Simulation summary

- monoclinic NdMg2FeO6 (neodymium magnesium iron oxide) (Pc): r²SCAN+U E_f -2.5 eV atom⁻¹
- tetragonal Er2CoRu3Ge4 (erbium cobalt ruthenium germanide) (P-4m2): r2SCAN meta-GGA E_f -0.6 eV atom⁻¹
- orthorhombic Br1 Te1 Y1 (Pmmn): r²SCAN+rVV10 E_f -1.9 eV atom⁻¹
- LaZn3Ga (I4mm): r2SCAN meta-GGA E_f -0.5 eV atom⁻¹